Computed values

compound & symmetry & method & remark & net spin moment [μ_B/atom] \\
\hline
CrPt & #12 & r2SCAN & - & 0.00 \\
Co3Y2Zn14 & #166 & r2SCAN & - & 0.00 \\
Co5Cu2O8 & #10 & r²SCAN+U & - & 0.00 \\
nickel(III) oxide (Ni2O3) & #167 & r2SCAN & - & 0.40 \\
CaS4Y2 & #119 & r²SCAN+rVV10 & - & 0.00 \\
AlPd2Sc & #62 & r2SCAN & - & 0.00 \\
Sc2TiSnO6 & P-3c1 & r²SCAN+rVV10 & - & 0.00 \\
Mn3N & #187 & PBEsol & the magnetic order is undecided & 0.00 \\
IrO2 & P42/mnm & r²SCAN+rVV10 & - & 0.00 \\
BaRh2Si2 & #15 & r2SCAN & - & 0.00 \\
BIn2 & #5 & r2SCAN & - & 0.00 \\
LaSc2N3 & P1 & r2SCAN & - & 0.00 \\
NSbSc & #64 & r²SCAN+rVV10 & - & 0.00 \\
GeTeSe & P2/m & r²SCAN+rVV10 & - & 0.00 \\
CaNb2S6 & P1 & r2SCAN & - & 0.00 \\
CuP2PdV & #25 & r²SCAN+rVV10 & the magnetic order is undecided & 0.00 \\
Nb3O10Ru & #139 & r2SCAN & - & 0.00 \\
Ta5CN4 & P-6m2 & r2SCAN & - & 0.00 \\
Ba8Cu3Nb5O24 & #38 & r2SCAN & - & 0.00 \\
B4Ru3 & #71 & r2SCAN & - & 0.00 \\
CaMg3P4Zn2 & #164 & r2SCAN & - & 0.00 \\
CuIr2O5 & P63/mmc & r2SCAN & the magnetic order is undecided & 0.29 \\
BiAuHfTe4 & Pnma & r²SCAN+rVV10 & - & 0.00 \\
Mn3NaO12V4 & #204 & r²SCAN+U & - & 0.90 \\